Simulation summary

| formula | space group | case | functional | remark | result |
|---|---|---|---|---|---|
| W8Mo | I4/mmm | neutral nitrogen interstitial defect, 27-atom host supercell | PBEsol | - | D(E) averaged from about 0.4 eV below to about 0.4 eV above E_F 0.572 states/eV per atom |
| ordered AlP0.2Sb0.8 | I-4 | neutral phosphorus vacancy, vs. pure elements, 40 atoms/cell | LDA | doubtful: it includes the strain energy of another functional's geometry | ΔE_f 4.19 eV |
| dinickel silicide(111) surface | Fm-3m | film thickness 15.2 Å | vdW-DF3-opt1 | - | D(E) averaged from about 0.2 eV below to about 0.2 eV above E_F 0.605 states/eV per atom |
| TaPt | P4/nmm | (110) surface, 7.1 Å film | HSE06 | doubtful | D(E) averaged from about 0.2 eV below to about 0.2 eV above E_F 0.534 states/eV per atom |
| Sc3O(11-20) surface | P6_322 | film thickness 11.1 Å | HSE12s | - | work function φ 2.97 eV |
| potassium niobate(10-11) surface | R-3 | film thickness 9.1 Å | PBEsol | - | conduction band minimum below the vacuum level 1.84 eV |
| In3GaPSb3 | R3m | Se substituting for P, 1 in 4 | LDA | - | D(E) averaged from about 0.4 eV below to about 0.4 eV above E_F 0.126 states/eV per atom |
| GeSi11 | C222 | bismuth-for-germanium substitution, substituted fraction x = 1/4 | HSE06 | - | substitutional energy 1.77 eV |